{"formula": "TaNbMo8", "sg": "Cmmm, No. 65", "case": "(001) in-plane biaxial strain of +1%", "xc": "r2SCAN meta-GGA", "lowest optical phonon at the zone centre (negative if imaginary) [cm⁻¹]": 107.8}
{"formula": "In3GaP3Sb", "sg": "Pmm2, No. 25", "xc": "HSE06 hybrid DFT", "calculated smallest direct gap [eV]": 0.520}
{"formula": "Ba2SeH2", "sg": "P-3m1, No. 164", "xc": "MACE-MPA-0 (machine-learned potential)", "shear modulus (Hill average) [GPa]": 21.21, "Young's modulus (Hill average) [GPa]": 52.86, "elastic constant C11 [GPa]": 62.86, "elastic constant C12 [GPa]": 18.47, "elastic constant C13 [GPa]": 22.80, "elastic constant C33 [GPa]": 58.58}
{"formula": "Zn6S5Se", "sg": "C222, No. 21", "xc": "r2SCAN meta-GGA", "lowest optical phonon at the zone centre (negative if imaginary) [cm⁻¹]": 79.61, "mean lattice thermal conductivity at 300 K [W/(m K)]": 21.80, "mean lattice thermal conductivity at 300 K with a single isotope of each element [W/(m K)]": 23.20}